Simulation summary

N_O in a-InGaZnO<sub>4</sub> (cooling rate 270 K/ps), O site, d(O–Zn) = 1.87, 1.98 Å and d(O–In) = 2.08, 2.22 Å in the pristine structure
functional: r2SCAN
remark: a learned potential made the glass; not checked against measurements, and a related check on crystals missed; a single hole may be bound too weakly; one site in one model; includes a lasting rearrangement of the glass
effective two-electron correlation energy (U_eff): -0.29 eV

a-SiO<sub>2</sub> (4.1 Si-CH<sub>3</sub>/nm²), O atom (in O2; bonded to O, and to Si of the surface) of reacted O2 (turned into CH3O2 (with CH3 from the slab, on Si)), coverage 0.69 × 10¹⁴ cm⁻²
functional: r²SCAN on r²SCAN+rVV10 geometries
remark: one small patch, and a learned potential made the glass; other products may be lower
Bader effective charge of oxygen in the ground state: -0.84 e
O Bader charge (core-hole state, incl. hole charge): -0.46 e
change in adsorbate Bader electron population from the ground state to the core-hole state (overestimates electron transfer): 0.37

the Σ49 (9-14)[11-2] symmetric tilt grain boundary in fcc Rh
functional: LAK + Landauer transport
remark: the same calculation in r2SCAN missed its lab check
area-normalized resistance: 0.405 fΩ m²
R̄: 49.0 %
specific Landauer conductance (per unit area): 1.210 ×10¹⁵ S/m²

amorphous oxide of In and Zn in the atomic ratio 1:1, O atom (neighbours Zn at 1.90 Å (which has 4 O), In at 2.10 Å (5 O), In at 2.12 Å (6 O); 2.37 Å from the defect) at interstitial H (charge -1; as H on metal; nearest metals In at 1.8 Å, In at 2.0 Å, In at 2.9 Å, In at 2.9 Å and In at 3.0 Å)
functional: r2SCAN
remark: such values missed their lab check; a learned potential made the glass; usually not the lowest form at this charge
C_Q (e²qQ/h) of ¹⁷O: 5.30 MHz
quadrupolar asymmetry: 0.27